Simulation summary

PET-OMAD-S (machine-learned potential) gives hafnium titanate (HfTiO<sub>4</sub>) [C2/m] (-3% uniaxial deformation along [010]) an energy relative to the unstrained cell of 7.522 meV/atom and a uniaxial stress, positive in tension of -5.405 GPa.
DFT-PBE gives GeSc<sub>2</sub>Te<sub>4</sub> [I-4m2] a formation energy of -0.81 eV per atom.
DFT-PBE gives La2Ti2O7 [Cmc21] a lattice constant a of 3.908 Å, a lattice constant b of 25.85 Å, a lattice constant c of 5.674 Å, a density of 5.627 g/cm³, a mean distance to the nearest neighbour of 1.983 Å and a shortest distance from O to its first shell of neighbours of 1.777 Å. In the lab, La2Ti2O7 (monoclinic layered perovskite, P21) shows a density of 5.78 g/cm³ (theoretical density from unit cell).
DFT-PBEsol predicts that TaNb<sub>2</sub>N<sub>3</sub> [Amm2] (+3% uniaxial deformation along [010]) has a density of states within about 0.2 eV of the Fermi level of 0.079 states/eV per atom, an energy relative to the unstrained cell of 14.56 meV/atom and a uniaxial stress, positive in tension of 14.63 GPa.